First-principles data

[r²SCAN] IrCuZnGa intermetallic (I4̄m2, tetragonal), (100) surface, film thickness 9.5 Å: mean distance to the nearest neighbour = 2.536 Å, distance between the film's outermost nuclei = 8.080 Å, shortest distance between two atoms = 2.437 Å
[PBEsol] RbCaCl₃ (rubidium calcium trichloride) (P4/mbm, tetragonal), (100) surface, film thickness 11.0 Å: surface energy = 0.3 J/m2
[LDA] Se₁₈S₈I (P1, triclinic), large pair separation (remark: doubtful: it includes the strain energy of another functional's geometry): interaction energy of the pair (negative for attraction) = -0.381 eV
[rev-vdW-DF2] Sn2Ge2SSe7 (P3m1): density of states within about 0.4 eV of the Fermi level = 0.289 states/eV per atom
[r2SCAN+D3(BJ)] In₃BP₄ (Pmm2, orthorhombic): computed band gap = 0.7 eV
[LDA] CaCu₂Si (calcium copper silicide) (P6₃/mmc, hexagonal) (remark: doubtful: it includes the strain energy of another functional's geometry): energy of formation = -0.3 eV/atom
[r²SCAN] tetragonal sodium tetrathioantimonate (P4̄2₁c, tetragonal), neutral vacancy on the antimony sublattice (V_Sb), 32-atom supercell: net spin moment of the cell = 3 μB, largest spin moment on one atom = 0.535 μB
[HISS+SOC] Ba₂PtAuAl₄ intermetallic, (010) slab, around 8 Å in thickness, indices relative to the ordered structure's axes, outermost Al exchanged for Sn: computed band gap = 0.0 eV
[MGGAC] RhPSe (P2₁3, cubic), (110) surface, film thickness 8.2 Å: ionization energy = 4.7 eV
[WC] Co₄CuAl₅ intermetallic (P4/mmm, tetragonal), substitutional tin on the aluminum site (Sn_Al) (site 1 of 3), x_Sn = 10%: density of states within about 0.4 eV of the Fermi level = 0.498 states/eV per atom
[optB88-vdW] Mg₈La intermetallic (I4/mmm, tetragonal), (110) surface, film thickness 13.6 Å: work function = 3.5 eV
[PBEsol] CdCr₂SnO₆ (cadmium chromium tin oxide) (R3, rhombohedral): largest spin moment on one atom = 2.810 μB
[HSE06] Y₃RhGa₃Sn₂ intermetallic (P6̄2m, hexagonal), (101̄0) surface, film thickness 12.4 Å (remark: doubtful: it includes the strain energy of another functional's geometry): surface energy = 0.9 J/m2
[HSEsol] MgCu₂Se₂ (magnesium copper selenide) (R3̄m, rhombohedral), (101̄1) surface, film thickness 10.0 Å: computed band gap = 1.4 eV
[HSE06] MgAl₂Te₄ (magnesium aluminum telluride) (C2, monoclinic): hole mass (harmonic mean over directions) = 0.407 m_e
[DD-r2SCANH] GaAl₅As₃Sb₃ (Pm, monoclinic): computed widest gap near the Fermi level = 1.560 eV, computed gap between filled and empty levels = 1.560 eV
[MVS] Nb2S (P4/nmm): density of states within about 0.2 eV of the Fermi level = 0.639 states/eV per atom
[PBEsol] Y₈C₃NSe₄ (R3̄m, rhombohedral): energy of formation = -1.4 eV/atom
[HSE06] Pb3S2I2 (C2/m), (001) surface, 16.2 Å film: surface energy = 0.0 J/m2
[HSE06] WTi₂SiC₄ (P3m1, trigonal): computed band gap = 0.0 eV
[HSE06] IrB (iridium monoboride) (Pnma, orthorhombic), (010) surface, film thickness 7.7 Å: density of states within about 0.4 eV of the Fermi level = 0.161 states/eV per atom
[LDA] Ga₆Te₅Se (Cm, monoclinic), 2D slab, thickness of 2 layers (remark: doubtful): ionization energy = 5.1 eV
[PBEsol] stannite Cu2ZnSiTe4 (I-42m), Ni substituting for Zn, 1 in 4 (remark: doubtful): substitution energy = 0.8 eV
[LDA] Sb₂Se₂Te (R3̄m, rhombohedral), substitutional arsenic on the antimony site (As_Sb), substituted fraction x = 1/14 (remark: doubtful: it includes the strain energy of another functional's geometry): substitution energy = 0.5 eV
[HISS+SOC] BeTl2SiTe4 (I-42m), (100) surface, 4.2 Å film (remark: doubtful: it includes the strain energy of another functional's geometry): surface energy = 0.2 J/m2
[PBEsol] Ir₅In₃ intermetallic (Cmmm, orthorhombic), neutral vacancy on the iridium sublattice (V_Ir) (site 1 of 3), supercell size: 32 atoms, chemical potential limit: In-rich: defect formation energy = 0.8 eV
[HSE06] In₃TaO₄ (indium tantalum oxide) (Imm2, orthorhombic) (remark: doubtful: it relaxed to a cell whose proportions differ from the given one's by over 8%): computed band gap = 2.1 eV
[PET-MAD-S 1.6 (machine-learned potential)] Tl2HgBr4 (C2/m), (001) surface, 7.4 Å film: surface energy = 0.1 J/m2
[HSE06] BaLaCuS₃ (barium lanthanum copper sulfide) (Pnma, orthorhombic): computed widest gap near the Fermi level = 1.965 eV, computed gap between filled and empty levels = 1.965 eV
[r2SCAN+D3(BJ)-ATM] In₆GaAlN₈ (indium gallium aluminum nitride) (Cm, monoclinic), neutral vacancy on the nitrogen sublattice (V_N) (site 4 of 8), 32-atom simulation cell, with respect to the elemental phases (remark: doubtful: it includes the strain energy of another functional's geometry): defect formation energy = 2.5 eV
[r2SCAN+rVV10] In₂Ga₄As₃Sb₃ (P31m, trigonal), substitutional aluminum on the indium site (Al_In), substituted fraction x = 1/6 (remark: doubtful: it includes the strain energy of another functional's geometry): substitution energy = -0.2 eV
[TASK] WPd₈ intermetallic (I4/mmm, tetragonal), (110) surface, film thickness 17.4 Å: work function = 4.2 eV